First-principles data

hydroxylated (101) face of α-cristobalite SiO2 with 4.9 OH nm⁻² present as single silanols, band of the symmetric C-H stretch of CH2 bonded to C and N (mixed with the symmetric C-H stretch of CH3 bonded to C; 2 modes per cell) at the reacting site after the step O-SiMe3* + SiH2(NEt2)2 → O-SiH2(NEt2)* + SiMe3(NEt2) (earlier: SiMe3(NMe2) binds at O-H and loses NMe2 as HNMe2), A_cell = 1.6 nm² by r²SCAN+rVV10 (remark: not checked against measurements; the product may have lower forms) → infrared band strength per cell for out-of-plane polarisation 22 km/mol